r²SCAN+rVV10 run on bare Mo(110) slab, GaCl3 adsorbed on a full inhibitor layer of aniline (bound by aniline → C6H6N* + ½ H2; 2.6 per nm²), less one molecule per cell,, surface cell area 1.54 nm² finished: shortest distance from the molecule's Cl to the surface's Mo = 2.69 Å, d_min(Ga_molecule–N_inhibitor) = 1.94 Å, precursor Ga height relative to the top of the undisturbed layer (highest heavy atom) = 1.4 Å, net Bader charge of the adsorbed molecule = -0.22 e